Simulation summary

Cs2RbAl2AsSe3 (Pnma), (101) surface; r2SCAN+rVV10; semilocal IP: 2.63 eV; semilocal electron affinity χ = E_vac − E_C: 0.72 eV
Tl2ReTc3O16 (P-1), (100) surface; r2SCAN+rVV10; semilocal IP: 8.45 eV; semilocal electron affinity χ = E_vac − E_C: 6.30 eV
RbCuZnTe2 (I-4m2), (102) surface; r2SCAN+rVV10 (remark: about 2.6 eV less on a face of like energy; the crystal distorts in a learned potential); semilocal IP: 4.27 eV; semilocal electron affinity χ = E_vac − E_C: 2.99 eV
orthorhombic ordered Ba0.5Sr0.5TaO2N (#36), (010) surface plane; r2SCAN+rVV10; semilocal IP: 2.20 eV; semilocal electron affinity χ = E_vac − E_C: 1.21 eV
AgInF6 (R-3), (0001) surface; r2SCAN+rVV10 (remark: about 1.8 eV more on a face of like energy); semilocal IP: 8.12 eV; semilocal electron affinity χ = E_vac − E_C: 6.73 eV
rhombohedral YInSe2 (#166), (0001) surface plane; r2SCAN+rVV10; semilocal IP: 3.84 eV; semilocal electron affinity χ = E_vac − E_C: 3.17 eV
trigonal Ge(SeO4)2 (#147), (0001) surface plane; r2SCAN+rVV10; semilocal IP: 9.52 eV; semilocal electron affinity χ = E_vac − E_C: 6.62 eV
monoclinic MgZn3(SeH)Se3Cl (#11), (001) surface plane; r2SCAN+rVV10; semilocal IP: 6.18 eV; semilocal electron affinity χ = E_vac − E_C: 3.75 eV
rhombohedral KYTe2 (#166), (10-14) surface plane; r2SCAN+rVV10; semilocal IP: 4.73 eV; semilocal electron affinity χ = E_vac − E_C: 3.14 eV
monoclinic MnCr6Hf4VO32 (#8), (001) surface plane; r2SCAN+rVV10; semilocal IP: 8.53 eV; semilocal electron affinity χ = E_vac − E_C: 7.53 eV
rhombohedral BaHf(BO3)2 (#148), (10-14) surface plane; r2SCAN+rVV10 (remark: about 0.7 eV less on a face of like energy); semilocal IP: 6.72 eV; semilocal electron affinity χ = E_vac − E_C: 1.34 eV
β-HfNBr (#166), (0001) surface plane; r2SCAN+rVV10; semilocal IP: 6.34 eV; semilocal electron affinity χ = E_vac − E_C: 4.22 eV
HgCdSO3F4 (P21), (001) surface; r2SCAN+rVV10; semilocal IP: 8.28 eV; semilocal electron affinity χ = E_vac − E_C: 6.83 eV
orthorhombic Mo2Re2O13 (#36), (100) surface plane; r2SCAN+rVV10; semilocal IP: 9.14 eV; semilocal electron affinity χ = E_vac − E_C: 6.81 eV
rhombohedral Bi2SF4 (#166), (0001) surface plane, atoms: as cut; r2SCAN+rVV10; semilocal IP: 7.70 eV; semilocal electron affinity χ = E_vac − E_C: 4.95 eV
trigonal SrTa2O6 (#162), (0001) surface plane, against: SiC; r2SCAN; semilocal IP: 5.17 eV; semilocal electron affinity χ = E_vac − E_C: 0.18 eV